DFT results

Task: estimate the B3LYP-D4/C-PCM result for the intermediate in the aqueous cleavage of the Zn-O bond of Zn(OH)(H2O)2-OIn(OH)2(H2O) (a cluster model of an oxide of In, Ga, Zn or Sn, such as IGZO or ITO) by HF with H3O⁺ (3 further explicit waters, etchant at 1 mol/L, its parts already together, a path on which the metal first binds the new group; at this point: with the bond whole and a new group other than water on the metal).
Answer: angle between the new bond and the bond to the leaving group 92 degrees

Task: estimate the B3LYP-D4/C-PCM result for the intermediate in the aqueous cleavage of the Ga-O bond of Ga(OH)2(H2O)-OSn(OH)3 (a cluster model of an oxide of In, Ga, Zn or Sn, such as IGZO or ITO) by HF (3 further explicit waters, etchant at 1 mol/L, a path on which the metal first binds the new group; at this point: with the bond whole and a new group other than water on the metal).
Answer: angle between the new bond and the bond to the leaving group 122 degrees

Task: estimate the B3LYP-D4/C-PCM result for the aqueous Nb–O cleavage intermediate of NbO(OH)2-ONbO(OH)2 (cluster model for Nb2O5) with HF as the attacking reagent (3 further explicit waters, etchant at 1 mol/L, a path on which the metal first binds the new group; at this point: with the bond whole and a new group other than water on the metal).
Answer: angle between the new bond and the bond to the leaving group 98 degrees